First-principles data

formula & symmetry & case & theory & result \\
\hline
MgHgZn2S4 & P3m1 & - & GGA-PBEsol & m$_{e}$* 0.15 m_0 \\
Bi2Sb4Se3Te6 & - & sheet & PBE+D3(BJ) & conduction band minimum below the vacuum level 4.5 eV \\
CuPt-ordered InGaAs$_{2}$ & R3m, No. 160 & neutral vacancy on the In sublattice, 28-atom supercell, referenced to the pure elements & r²SCAN & ΔE$_{f}$ 3.5 eV \\
AlGaNAs(11-20) & R3m, No. 160 & 5.3-Å-thick slab & GGA-PBE & conduction band minimum below the vacuum level 4.2 eV \\
TiSnS4 & Imma & In substituting for Sn, 1 in 6 & GGA-PBEsol & cell parameter a 6.758 Å; unit-cell parameter b 7.362 Å; c-axis lattice parameter 10.24 Å; average bond length at the dopant site (6 nearest neighbors) 2.622 Å; relative change in volume per atom 0.003 % \\
GeSi$_{2}$C$_{2}$Sn & I-4m2, No. 119 & - & GGA-PBEsol & formation energy 0.4 eV per atom \\
InCuP$_{2}$Se$_{6}$ & P-31c, No. 163 & 2D sheet, 1L & PBE+D3(BJ) & cleaving energy 0.4 J/m² \\
Nb$_{2}$AsP(010) & Imm2, No. 44 & 11.9-Å-thick slab & PET-OMAD-S (machine-learned potential) & γ$_{surf}$ 2.6 J/m² \\